First-principles data

Q: What does rev-vdW-DF2 give for MoOICl3 in No. 1?
A: The average electron effective mass is 0.95 m_0.

Task: estimate the MN12-L result for NaBaSrO6I in No. 216.
Answer: average electron effective mass 0.48 m_0

Q: What does DFT-LDA give for a sheet of BiSb3SeTe5 in Cm (1 layer)?
A: The average electron effective mass is 0.10 m_0.

Q: What does TM give for a 2D form of CoI3 in No. 148 (2 layers) (remark: doubtful)?
A: The average electron effective mass is 7.09 m_0.

Q: What does TASK give for Ca2CdAsSb in No. 36?
A: The average electron effective mass is 0.22 m_0.

Q: What does MGGAC give for Ba2MgB2S6 in No. 12?
A: The average electron effective mass is 0.79 m_0.

Task: estimate the HISS result for InAl2B2As5 in R3m.
Answer: average electron effective mass 0.14 m_0

Q: What does rVV10 give for CdHgTe2 in No. 14?
A: The average electron effective mass is 0.20 m_0.

Task: estimate the r²SCAN result for Al5GaN2P3As in No. 8.
Answer: average electron effective mass 0.17 m_0

Q: What does GGA-PBEsol give for Al2InGaP3Sb in No. 38?
A: The average electron effective mass is 0.17 m_0.

Q: What does HSE06+D3 give for a 2D form of TiP2O6F2 in No. 164 (3 layers)?
A: The average electron effective mass is 0.98 m_0.

Task: estimate the GGA-PBEsol result for Al4Te3SSe2 in No. 8.
Answer: average electron effective mass 0.38 m_0

Q: What does HSE12 give for Sr3CaO4 in No. 221?
A: The average electron effective mass is 0.51 m_0.

Q: What does r2SCAN+SOC give for Fr2SnI4 in No. 139?
A: The average electron effective mass is 0.14 m_0.

Q: What does HSE06+D3 give for CaMgSbI in R-3m?
A: The average electron effective mass is 0.35 m_0.

Q: What does r2SCAN+SOC give for Sn2Ge3Se4Te in No. 8 (remark: doubtful)?
A: The average electron effective mass is 0.19 m_0.

Task: estimate the r2SCAN+D3(BJ)-ATM result for a 2D form of In2Ga4Te3S3 in No. 8 (2 layers).
Answer: average electron effective mass 0.28 m_0

Task: estimate the vdW-DF-C09 result for Sr2La2O5 in No. 64.
Answer: average electron effective mass 1.17 m_0

Q: What does SG4 give for a 2D form of SnTeS4 in No. 12 (5 layers)?
A: The average electron effective mass is 0.39 m_0.

Q: What does r²SCAN give for CsRb2TcO4 in No. 121?
A: The average electron effective mass is 1.30 m_0.

Q: What does r²SCAN give for Cs3SbTe3 in R3m?
A: The average electron effective mass is 0.51 m_0.

Q: What does GGA-PBEsol give for Be2Mg5ZnS8 in No. 5 (remark: doubtful: it relaxed to a cell whose proportions differ from the given one's by over 8%)?
A: The average electron effective mass is 0.46 m_0.

Task: estimate the r2SCAN+D3(BJ) result for a 2D form of WMoS3Se in No. 12 (2 layers).
Answer: average electron effective mass 0.46 m_0

Task: estimate the r2SCAN+D4 result for Na2TlAs in No. 11.
Answer: average electron effective mass 0.14 m_0